formula  symmetry  system  method  work function [eV]
CdCoOS  -  film with its surfaces parallel to the (100) planes, approximately 11 Å thick, indexed in the unit cell of the ordered structure  BEEF-vdW  4.9
SrPtZn  P-62m, #189  (10-10) face, 12.5-Å-thick slab  GGA-PBEsol  2.4
Nb3WMo6  P21/m, #11  (010) face, 9.0-Å-thick slab  HSE03  4.5
TaAl  P63/mmc, #194  (10-10) face, 12.6-Å-thick slab  HSE  4.4
VRhNiZn  P4mm, #99  (110) face, 3.8-Å-thick slab  GGA-PBEsol  4.6
Ba3Ga2Si4  C2/m, #12  (001) face, 8.8-Å-thick slab  SOGGA  3.4
Ti2NbIn  Fm-3m, #225  (110) face, 11.6-Å-thick slab  HSE  4.5
TaNbMoP3  Cm, #8  (010) face, 8.2-Å-thick slab  r²SCAN  4.2